First-principles data

Compound  Symmetry  System  Theory  Remark  Result
AlNb14Ti  P4/mmm  neutral v_{Nb} (site 3 of 5), 32-atom simulation cell  MS1  -  near-Fermi-level density of states (DOS, window half-width ≈ 0.4 eV) 1.202 states/eV per atom
AlAsGa3N3  Pm  -  rMS-RPBEl  -  formation energy per atom -0.26 eV atom⁻¹
PtRu2W  Cmcm  -  r2SCAN meta-GGA  -  bulk modulus B0 329 GPa
CaGe3Zn4  P4/mmm  neutral v_{Ge} (8-fold site), 32-atom simulation cell  HSE06 hybrid DFT  doubtful  near-Fermi-level density of states (DOS, window half-width ≈ 0.4 eV) 0.205 states/eV per atom